First-principles data

| compound | space group | case | method | calculated E$_{g}$ [eV] |
|---|---|---|---|---|
| AuPt$_{3}$ | Pmmm | in the RhPt$_{3}$ lattice | HSE12s | 0.00 |